triclinic Pt₂Te₂Cl₃F (P1) was studied in r2SCAN+rVV10, where its ΔH_f equals -0.75 eV per atom.
Within r2SCAN+SOC, rhombohedral Ba₂Rh₂Ga (R3̄m) is found to have a ΔH_f of -0.48 eV per atom.
orthorhombic KLiO (Cmce) (+2.25% shear strain between [100] and [010]) was studied in PET-OMAD-S+D3(BJ) (machine-learned potential), where its strain energy per atom equals 0.109 meV per atom and its shear component of the stress tensor equals 0.147 GPa.
rhombohedral Hf₂ZnN (R3̄m) (-2.4% biaxial strain in the (0001) plane) was studied in r2SCAN, where its unit-cell parameter a equals 3.137 Å, its c lattice constant equals 21.05 Å, its crystal density equals 12.11 g/cc, its mean NN distance equals 2.383 Å, its minimum distance from N to its nearest neighbors equals 2.222 Å and its longest N–X distance (X = first-shell neighbor) equals 2.222 Å.
Within PBEsol, monoclinic Cu₄Zr₂Se₃S₃ (Cm) is found to have a volume per atom of 19.3 Å³ per atom.
cubic LiNbOsPb (F4̄3m) was studied in PBEsol, where its G_VRH equals 58.31 GPa, its isotropic Young's modulus in the Voigt–Reuss–Hill (VRH) scheme equals 156.7 GPa, its elastic stiffness coefficient c11 equals 221.7 GPa, its elastic stiffness coefficient c12 equals 139.9 GPa and its elastic stiffness coefficient c44 equals 73.96 GPa.
Within r2SCAN, hexagonal W₂N (P6₃/mmc) (+1.5% biaxial strain in the (10-10) plane) is found to have a volume per atom of 12.3 Å³ per atom.
monoclinic Ba₂Se₅S (C2) was studied in r2SCAN, where its crystal density equals 4.524 g/cc, its mean NN distance equals 2.543 Å, its unit-cell parameter a equals 9.022 Å, its b equals 7.831 Å, its c lattice constant equals 7.289 Å and its angle β between the conventional lattice vectors a and c equals 90.17 degrees.
orthorhombic PbCd₂S₃ (Imm2) (+4.5% uniaxial strain along [001], other dimensions held) was studied in r2SCAN, where its mean NN distance equals 2.624 Å, its minimum distance from S to its nearest neighbors equals 2.574 Å and its longest S–X distance (X = first-shell neighbor) equals 2.830 Å.
Within HSE03, trigonal RuNi₂Al₃ (P3̄m1) (remark: without LO-TO splitting) is found to have a highest-frequency Γ mode without LO–TO splitting of 364 1/cm.
Within rigid-ion Morse (force field), beta-Al2TiO5 (Cmcm) (+0.75% biaxial strain in the (100) plane) (remark: doubtful: it relaxed to a cell whose proportions differ from the given one's by over 8%) is found to have a volume per atom of 10.3 Å³ per atom.
Within r2SCAN-L, chalcopyrite-type CuPN₂ is found to have a calculated energy band gap of 1.99 eV.
Ta10ZrV (C2/m) was studied in PBEsol (remark: without LO-TO splitting), where its highest-frequency Γ mode without LO–TO splitting equals 192 1/cm.
Within GW (G0W0 from HSE06), tetragonal NaAgCdGeSe₄ (I4̄) (+1% uniaxial strain along [100], other dimensions held) is found to have a calculated energy band gap of 2.20 eV.
Within HSE06+D3(BJ), triclinic AlClIBr (P1) is found to have a calculated energy band gap of 4.24 eV.
Within HSE06, orthorhombic Y₂WN₄ (Fddd) is found to have a calculated lowest direct bandgap of 2.228 eV.
Within HSE06, SrZnAs (C2/m) is found to have a calculated energy band gap of 0.76 eV.
Within PBEsol, K4CdBi2 (R-3m) is found to have a ΔH_f of -0.34 eV per atom.
Within PBEsol, orthorhombic CoNi₃Cu₂Sn₂ (Fmmm) (at 3 GPa) is found to have an average DOS within approximately ±0.2 eV of the Fermi level of 0.437 states/eV per atom.
Within PET-OMAD-S (machine-learned potential), Zr2HfGeO8 (I-4) is found to have a volume per atom of 10.8 Å³ per atom.
tetragonal Rh₂CuAl₃ (P4/mmm) was studied in LDA, where its volume per atom equals 12.8 Å³ per atom.
rhombohedral CsInO₂ (R3̄m) was studied in r2SCAN, where its ε(0) equals 13.5.
Within r2SCAN, tetragonal BaMgSbF (P4/nmm) is found to have a volume per atom of 26.0 Å³ per atom.
tetragonal LaRuCoB₂ (I4̄m2) was studied in AM05, where its average DOS within approximately ±0.4 eV of the Fermi level equals 0.475 states/eV per atom.